compound; symmetry; functional; remark; formation energy referenced to the P4/mmm phases of In3GaAs3P and In3AlAs3P [meV per atom]
In6AlGaAs6P2; I4/mmm; HSE06; doubtful: it includes the strain energy of another functional's geometry; 0.860